First-principles data

[r2SCAN meta-GGA] Zn6Ag6Sr (#12), neutral Ag_i, 26-atom cell: largest shift of a host atom = 1.890 Å
[rev-vdW-DF2] TiZr2HfTe8 (#10): density of states within about 0.4 eV of the Fermi level = 0.399 states/eV per atom
[PET-OMat-S (machine-learned potential)] SnSi3 (C2/m), neutral Sn vacancy, 32-atom cell, Si-rich: formation energy = 1.4 eV
[r2SCAN+D3(BJ)-ATM] PtCuAl4 (C2/m), (100) surface, 6.7 Å film: density of states within about 0.2 eV of the Fermi level = 0.566 states/eV per atom
[WC] Ti2Co3Ga (P-3m1), (10-10) surface, 3.5 Å film (remark: doubtful: it includes the strain energy of another functional's geometry): surface energy = 2.7 J/m2
[DFT (PBEsol)] Pt2MgCa2 (#71): volume = 22 Å³/atom
[DFT (PBEsol)] GaAgS2 (#156): elastic constant C44 = 17.31 GPa, Poisson's ratio (Hill average) = 0.359, longitudinal speed of sound in a polycrystal = 4.779 km/s, transverse speed of sound in a polycrystal = 2.239 km/s, elastic Debye temperature = 283.8 K; vs measured: GaAgS2 (I-42d): Poisson's ratio = 0.37, Debye temperature = 255 K (T → 0 K)
[r2SCAN meta-GGA] Nb6CN2, (10-10) film, about 9 Å thick (on the ordered crystal's own axes), with Ta for the outermost Nb: density of states within about 0.2 eV of the Fermi level = 0.624 states/eV per atom
[MS-B86bl] WC-type MoN (#187), Sc_Mo, 5.56% Sc: density of states within about 0.4 eV of the Fermi level = 0.516 states/eV per atom
[DFT-LDA] Al4CuPdSc2 (#38), Ti_Sc (next to 10 Al and 3 Cu), 1 in 8: density of states within about 0.4 eV of the Fermi level = 0.423 states/eV per atom
[mBEEF] BS2 (#14), Ge_B (site 2 of 2), 1 in 8: net spin moment of the cell = 1 μB, largest spin moment on one atom = 0.124 μB
[DFT (PBEsol)] MgCu2Se2 (R-3m), (11-20) surface, 7.8 Å film: electron affinity = 4.1 eV
[DFT (PBEsol)] Al4Ni3Ru (#123): density of states within about 0.2 eV of the Fermi level = 0.504 states/eV per atom, shear modulus (Hill average) = 78.59 GPa, Young's modulus (Hill average) = 206.0 GPa, elastic constant C11 = 243.3 GPa, elastic constant C12 = 138.3 GPa, elastic constant C13 = 161.3 GPa
[HISS] CoTeMoO6 (#18), 2D slab, 1 layer (remark: not the ground state): net magnetic moment = 0.3 μB/atom
[MS2] InTlSb4 (#191), neutral Sb_Tl, 36-atom cell: density of states within about 0.4 eV of the Fermi level = 0.507 states/eV per atom
[DFT-LDA] MnYCsBr6 (11-20) surface (#149), 14.0 Å film: largest spin moment on one atom = 4.322 μB
[PBEsol+DMFT] Cr7Co (P4/mmm), middle pair: largest lasting moment of a d shell in the paramagnet = 1.024 μB, largest instantaneous moment of a d shell = 2.152 μB
[PET-OMAD-S (machine-learned potential)] Sr5Bi3O (Fmmm), Sn substituting for Bi (9-fold site), 1 in 12: substitution energy = 0.5 eV
[SevenNet-l3i5 (machine-learned potential)] Ni8Pd2CoMn (#2): shear modulus (Hill average) = 60.79 GPa, Young's modulus (Hill average) = 162.8 GPa, highest zone-centre vibration of the computed cell = 283.0 cm⁻¹, energy of mixing from CoPdNi4 and MnPdNi4 in the C2/m structure = -1.125 meV/atom, Poisson's ratio (Hill average) = 0.339, longitudinal speed of sound in a polycrystal = 5.156 km/s
[HSE06 hybrid DFT] Ti5Te8 (#12), neutral C_i, 26-atom cell: density of states within about 0.4 eV of the Fermi level = 0.411 states/eV per atom
[HSE06 hybrid DFT] KLiCu2Br4 (I222), (001) surface, 4.2 Å film: mean distance to the nearest neighbour = 2.458 Å, distance between the film's outermost nuclei = 2.721 Å, shortest distance between two atoms = 2.281 Å
[HSE06+D3(BJ)] Hf4Se5S3 (#6): hole mass (harmonic mean over directions) = 0.289 m_e, energy of mixing from HfS2 and HfSe2 in the R-3m structure = 3.753 meV/atom
[r2SCAN meta-GGA] InMgBa4 (#123): lattice constant a = 4.354 Å, lattice constant c = 15.49 Å, density = 3.894 g/cm³, mean distance to the nearest neighbour = 3.688 Å, mean distance from In to its 8 nearest neighbours = 3.641 Å
[r2SCAN+rVV10] Ni2MgSi2 (100) surface (#139), 9.5 Å film: work function = 4.7 eV